When a free pair of neutral molybdenum and iridium atoms (lowest electronic state found, spin-unrestricted) is calculated with scalar-relativistic r2SCAN, the net number of unpaired spins (0.45 Å apart) is 3, the net number of unpaired spins (0.5 Å apart) is 5, the net number of unpaired spins (0.6 Å apart) is 5, the net number of unpaired spins (0.7 Å apart) is 5, the net number of unpaired spins (0.8 Å apart) is 3 and the net number of unpaired spins (0.9 Å apart) is 3.

When a free pair of neutral oxygen and krypton atoms (lowest electronic state found, spin-unrestricted) is calculated with scalar-relativistic ωB97M-V (remark: unlike r2SCAN's), the net number of unpaired spins (0.5 Å apart) is 0.00.

We ran scalar-relativistic r2SCAN on a free pair of neutral yttrium and iodine atoms (lowest electronic state found, spin-unrestricted) and found that its net number of unpaired spins (0.35 Å apart) is 2, its net number of unpaired spins (0.4 Å apart) is 0.00, its net number of unpaired spins (0.45 Å apart) is 0.00, its net number of unpaired spins (0.5 Å apart) is 4, its net number of unpaired spins (0.6 Å apart) is 0.00 and its net number of unpaired spins (0.7 Å apart) is 0.00.

When a free pair of neutral aluminum and platinum atoms (lowest electronic state found, spin-unrestricted) is calculated with scalar-relativistic r2SCAN, the net number of unpaired spins (0.6 Å apart) is 3, the net number of unpaired spins (0.7 Å apart) is 3, the net number of unpaired spins (0.8 Å apart) is 3, the net number of unpaired spins (0.9 Å apart) is 3, the net number of unpaired spins (1 Å apart) is 3 and the net number of unpaired spins (1.1 Å apart) is 1.

We ran scalar-relativistic r2SCAN on a free pair of neutral sulfur and krypton atoms (lowest electronic state found, spin-unrestricted) and found that its net number of unpaired spins (0.2 Å apart) is 2, its net number of unpaired spins (0.25 Å apart) is 2, its net number of unpaired spins (0.3 Å apart) is 2, its net number of unpaired spins (0.35 Å apart) is 2, its net number of unpaired spins (0.4 Å apart) is 2 and its net number of unpaired spins (0.45 Å apart) is 2.

We ran scalar-relativistic r2SCAN on an isolated pair of neutral Ga and Mo atoms (lowest electronic state found, spin-unrestricted) and found that its net number of unpaired spins (1.3 Å apart) is 3, its net number of unpaired spins (1.4 Å apart) is 3, its net number of unpaired spins (1.5 Å apart) is 3, its net number of unpaired spins (1.6 Å apart) is 3, its net number of unpaired spins (1.8 Å apart) is 3 and its net number of unpaired spins (2 Å apart) is 5.

We ran scalar-relativistic CCSD(T) on a free pair of neutral lithium and technetium atoms (lowest electronic state found, spin-unrestricted) (remark: unlike r2SCAN's) and found that its net number of unpaired spins (1.4 Å apart) is 2.

When a free pair of neutral chromium and palladium atoms (lowest electronic state found, spin-unrestricted) is calculated with scalar-relativistic r2SCAN (remark: spin-contaminated, so the true ground state's may differ), the net number of unpaired spins (1.1 Å apart) is 2, the net number of unpaired spins (2 Å apart) is 4 and the net number of unpaired spins (2.2 Å apart) is 4.

We ran scalar-relativistic ωB97M-V on a free pair of neutral vanadium and copper atoms (lowest electronic state found, spin-unrestricted) (remark: unlike r2SCAN's) and found that its net number of unpaired spins (0.5 Å apart) is 0.00.

We ran scalar-relativistic PBE0 on an isolated pair of neutral Cu and Ga atoms (lowest electronic state found, spin-unrestricted) (remark: unlike r2SCAN's) and found that its net number of unpaired spins (0.45 Å apart) is 0.00.

When a free pair of neutral lutetium and tungsten atoms (lowest electronic state found, spin-unrestricted) is calculated with scalar-relativistic r2SCAN, the net number of unpaired spins (1.5 Å apart) is 1, the net number of unpaired spins (1.6 Å apart) is 1, the net number of unpaired spins (1.8 Å apart) is 3 and the net number of unpaired spins (2 Å apart) is 3.

We ran scalar-relativistic r2SCAN on a free pair of neutral lithium and tellurium atoms (lowest electronic state found, spin-unrestricted) and found that its net number of unpaired spins (1.4 Å apart) is 1, its net number of unpaired spins (1.5 Å apart) is 1, its net number of unpaired spins (1.6 Å apart) is 1, its net number of unpaired spins (1.8 Å apart) is 1 and its net number of unpaired spins (2 Å apart) is 1.

We ran scalar-relativistic LDA on an isolated pair of neutral Ru and Sn atoms (lowest electronic state found, spin-unrestricted) (remark: unlike r2SCAN's) and found that its net number of unpaired spins (0.45 Å apart) is 2, its net number of unpaired spins (0.6 Å apart) is 0.00, its net number of unpaired spins (1.1 Å apart) is 0.00 and its net number of unpaired spins (1.2 Å apart) is 0.00.

We ran scalar-relativistic CCSD(T) on a free pair of neutral krypton and rubidium atoms (lowest electronic state found, spin-unrestricted) (remark: unlike r2SCAN's) and found that its net number of unpaired spins (1.2 Å apart) is 1 and its net number of unpaired spins (1.3 Å apart) is 1.

When a free pair of neutral magnesium and barium atoms (lowest electronic state found, spin-unrestricted) is calculated with scalar-relativistic r2SCAN, the net number of unpaired spins (2.2 Å apart) is 2, the net number of unpaired spins (2.4 Å apart) is 2, the net number of unpaired spins (2.6 Å apart) is 2, the net number of unpaired spins (2.8 Å apart) is 2, the net number of unpaired spins (3 Å apart) is 2 and the net number of unpaired spins (3.25 Å apart) is 2.

When a free pair of neutral oxygen and strontium atoms (lowest electronic state found, spin-unrestricted) is calculated with scalar-relativistic r2SCAN, the net number of unpaired spins (1 Å apart) is 0.00, the net number of unpaired spins (1.1 Å apart) is 0.00, the net number of unpaired spins (1.2 Å apart) is 0.00, the net number of unpaired spins (1.3 Å apart) is 0.00, the net number of unpaired spins (1.4 Å apart) is 0.00 and the net number of unpaired spins (1.5 Å apart) is 0.00.